{"formula": "MnFeAs", "sg": "P-62m", "case": "(10-10) facet, thickness t = 5.4 Å", "xc": "GGA-PBEsol", "density of states within about 0.2 eV of the Fermi level [states/eV per atom]": 0.984, "spin polarisation near the Fermi level [%]": -34.65, "largest spin moment on one atom [μB]": 3.308}
{"formula": "Cr2PdTe6", "sg": "P-31m", "case": "sheet, 2 layers", "xc": "LDA", "density of states within about 0.2 eV of the Fermi level [states/eV per atom]": 0.518, "spin polarisation near the Fermi level [%]": 34.42, "largest spin moment on one atom [μB]": 2.658}
{"formula": "WRu2Zn", "sg": "Fm-3m", "case": "(110) facet, thickness t = 8.6 Å", "xc": "GGA-PBEsol", "density of states within about 0.2 eV of the Fermi level [states/eV per atom]": 0.616}
{"formula": "Ta2WCu", "case": "(110) film, about 9 Å thick, with Ag for the outermost Cu", "xc": "r²SCAN", "density of states within about 0.2 eV of the Fermi level [states/eV per atom]": 0.793}